Calculated properties

r2SCAN shifted to the HSE06 gap gives Zn2GeSiN4 (I-42m) a refractive index in the long-wavelength limit of 2.19, a high-frequency dielectric constant ε∞ of 4.78, a refractive index at a wavelength of 589 nm of 2.24, a Δn(λ → ∞) of 0.010, an optical birefringence at 589 nm of 0.003 and an Abbe's number of 28.

r2SCAN meta-GGA gives La8Rh3Ir (Cm) a DOS(EF) (with SOC) of 0.92 per eV per atom and a SOC-corrected cohesive energy of 4.99 eV per atom.

r2SCAN meta-GGA predicts that WFeCo (Imma) has a relative change in magnetic moment per unit volumetric strain, (dM/M)/(dV/V) of 2.87 and a hydrostatic bulk modulus of 174 GPa.

r2SCAN meta-GGA gives KCuMnSe3 (P21/m) a saturation magnetization of 0.26 T and a spin polarisation P(EF) of 73 %.

r2SCAN meta-GGA predicts that MgIn5Ga (P4/mmm) has an interband imaginary permittivity ε″ at 0.5 eV of 125, an interband imaginary permittivity ε″ at 0.75 eV of 85, an interband imaginary permittivity ε″ at 1 eV of 62, an interband imaginary permittivity ε″ at 1.25 eV of 69, an interband imaginary permittivity ε″ at 1.5 eV of 44 and an interband imaginary permittivity ε″ at 2 eV of 20.

r2SCAN meta-GGA gives Ti4C2SbS (P-6m2) a mean Bader atomic volume of titanium of 9.2 Å³, a mean Bader atomic volume of carbon of 13.9 Å³, a mean Bader atomic volume of antimony of 25.9 Å³ and a mean Bader atomic volume of sulfur of 19.2 Å³.

r2SCAN meta-GGA predicts that In4Cu2Ca3 (C2/m) has a Fermi-level DOS projected onto Ca 3d orbitals (per eV per Ca atom) of 0.34, a Fermi-level DOS projected onto Cu 3d orbitals (per eV per Cu atom) of 0.088, a Fermi-level DOS projected onto In 5s orbitals (per eV per In atom) of 0.027 and a Fermi-level DOS projected onto In 5p orbitals (per eV per In atom) of 0.51.

r2SCAN meta-GGA predicts that MoVY2Si2C (Cm) has a mean Bader effective charge QB of Y of 1.71 e, a mean Bader effective charge QB of V of 0.92 e, a mean Bader effective charge QB of Mo of 0.07 e, a mean Bader effective charge QB of Si of -1.27 e and a mean Bader effective charge QB of C of -1.86 e.